When AlAsI4Br2 (space group P-1) is calculated with HSE06, the theoretical E_gap is 2.77 eV.
When SnBeMg15Si15As24P8 (space group P1) is calculated with r2SCANh, the theoretical E_gap is 1.99 eV.
When Sn2GaSb (space group I-42d) is calculated with HSE06, the theoretical E_gap is 0.00 eV.
When Rh4Ga4Cu6YLaO24 (space group Fd-3) is calculated with HSE06, the theoretical E_gap is 1.20 eV.
When Sn4Pt3Co (space group Cmce) is calculated with r2SCAN, the theoretical E_gap is 0.00 eV.
When Ir3Sr2O8 (space group P4132) is calculated with HSE06, the theoretical E_gap is 0.00 eV.
We ran r2SCAN+U on molybdenum(III) oxide (Mo2O3) (space group Pbcn) and found that its theoretical E_gap is 3.21 eV.
When Mg2SeS (space group Pmc21) is calculated with r2SCAN, the theoretical E_gap is 3.68 eV.
We ran r2SCAN0 on Mg16CeSi7O32 (space group P-43m) and found that its theoretical E_gap is 5.69 eV.
We ran r2SCAN+rVV10 on Sn2BF7 (space group P3m1) (non-spin-polarized) and found that its theoretical E_gap is 4.37 eV.
We ran HSE06 on Nb2SrO4 (space group Pmm2) and found that its theoretical E_gap is 1.84 eV.
We ran HSE06 on Nb2BeLi2O5 (space group R3m) and found that its theoretical E_gap is 2.59 eV.
When SnCaTe2 (space group P4/mmm) is calculated with evGW0, the theoretical E_gap is 0.63 eV.
We ran r2SCAN+rVV10 on InMg3K24I32 (space group Fm-3m) and found that its theoretical E_gap is 0.60 eV.
We ran HSE06 on BeHg3S4 (space group I-42m) and found that its theoretical E_gap is 1.38 eV.
When zinc metaborate (ZnB2O4) (space group R-3) is calculated with DD-r2SCANH with spin-orbit coupling, the theoretical E_gap is 8.86 eV.
When Ti2VO6 (space group C2/m) is calculated with HSE06, the theoretical E_gap is 2.55 eV.
When Ca12RhCu11As12 (space group P-62m) is calculated with HSE06, the theoretical E_gap is 0.00 eV.
We ran r2SCAN on MoSr5O8 (space group Pnnm) and found that its theoretical E_gap is 1.89 eV.
When InMg2LiTe4 (space group I-42m) is calculated with HSE06, the theoretical E_gap is 2.68 eV.
We ran HSE06 on Zn7SrGe8As16 (space group P-4) and found that its theoretical E_gap is 0.69 eV.
When GaZn2GeSiAs5 (space group C2221) is calculated with r2SCAN+rVV10, the theoretical E_gap is 1.10 eV.
We ran HSE06 on Ga4Sb3Se4 (space group P312) and found that its theoretical E_gap is 0.75 eV.
We ran HSE06 on NaGaO2 (space group Pna21) and found that its theoretical E_gap is 4.66 eV.